DFT results

With SevenNet-l3i5+D3(BJ) (machine-learned potential), we obtain for ordered Rb0.5Li0.5Ta0.5Nb0.5O3 (R3m) a lowest zone-centre optic mode frequency (negative when imaginary) of 46.66 cm-1. Calculations on Cu3In2AlO6 (C2/m) with MACE-MPA-0 (machine-learned potential) yield a lowest zone-centre optic mode frequency (negative when imaginary) of 73.77 cm-1.